First-principles data

Pt3In2 (P63/mmc) was studied in r²SCAN, where its shear modulus G equals 64 GPa and its Young's modulus (Y) equals 166 GPa.

Within r²SCAN, Ac3Cu4Si4 (P-4m2) is found to have a shear modulus G of 53 GPa and a Young's modulus (Y) of 133 GPa.

Within r2SCAN+rVV10, RbSc3Te5 (C2/m) is found to have a shear modulus G of 20 GPa and a Young's modulus (Y) of 49 GPa.

Within r²SCAN, RbNaLu2O4 (P-6m2) is found to have a shear modulus G of 50 GPa and a Young's modulus (Y) of 128 GPa.

Ni11Ge3Si3 (Pmn21) was studied in r²SCAN, where its shear modulus G equals 60 GPa and its Young's modulus (Y) equals 164 GPa.

Within r²SCAN, Zr2Sn (P-62m) is found to have a shear modulus G of 54 GPa and a Young's modulus (Y) of 140 GPa.

Within r²SCAN, HfTi2Ru2Ir (P-3m1) is found to have a shear modulus G of 89 GPa and a Young's modulus (Y) of 236 GPa.

Ti2Co2GeTe (I-42d) was studied in r²SCAN, where its shear modulus G equals 90 GPa and its Young's modulus (Y) equals 228 GPa.

Cs3Ca2F7 (I4/mmm) was studied in r2SCAN+rVV10, where its shear modulus G equals 20 GPa and its Young's modulus (Y) equals 53 GPa.

CsTa14Si14N35 (P-6) was studied in r²SCAN, where its shear modulus G equals 47 GPa and its Young's modulus (Y) equals 120 GPa.

ZnGaBr3 (P21/c) was studied in r²SCAN, where its shear modulus G equals 5 GPa and its Young's modulus (Y) equals 13 GPa.

FeCoP (F-43m) was studied in r²SCAN, where its shear modulus G equals 67 GPa and its Young's modulus (Y) equals 179 GPa.

Ge2Sb (Cmcm) was studied in r²SCAN, where its shear modulus G equals 16 GPa and its Young's modulus (Y) equals 40 GPa.

Within r2SCAN+rVV10, Tl2HgCdInTa3O14 (C2/m) is found to have a shear modulus G of 70 GPa and a Young's modulus (Y) of 185 GPa.

TeO2 (Pbcn) was studied in r2SCAN+rVV10, where its shear modulus G equals 16 GPa and its Young's modulus (Y) equals 42 GPa. As measured, TeO2 (P41212) has a Young's modulus of 45 GPa. As measured, TeO2 (tetragonal, P41212) has a shear modulus of 18.99 GPa (298 K, Hill average from single-crystal constants, ultrasonic pulse).

Within r²SCAN, La4Pt6O19 (I23) is found to have a shear modulus G of 65 GPa and a Young's modulus (Y) of 169 GPa.

LaEuN3 (Cmcm) was studied in r²SCAN, where its shear modulus G equals 61 GPa and its Young's modulus (Y) equals 153 GPa.

Within r²SCAN, Hf4Ta4GeSi8As3SeS3 (P4mm) is found to have a shear modulus G of 94 GPa and a Young's modulus (Y) of 232 GPa.

GaSiTe (P-3m1) was studied in r2SCAN+D4, where its shear modulus G equals 22 GPa and its Young's modulus (Y) equals 54 GPa.

B2 LaIn was studied in r²SCAN, where its shear modulus G equals 22.2 GPa and its Young's modulus (Y) equals 58.2 GPa.

Within r²SCAN, TaNbN3 (Pmmn) is found to have a shear modulus G of 184 GPa and a Young's modulus (Y) of 469 GPa.

ZrPd6Zn (P4/mmm) was studied in r²SCAN, where its shear modulus G equals 56 GPa and its Young's modulus (Y) equals 152 GPa.

Within r²SCAN, HfNb2O6 (P42/mnm) is found to have a shear modulus G of 98 GPa and a Young's modulus (Y) of 258 GPa.

InGaTe2 (Pbca) was studied in r²SCAN, where its shear modulus G equals 10 GPa and its Young's modulus (Y) equals 26 GPa.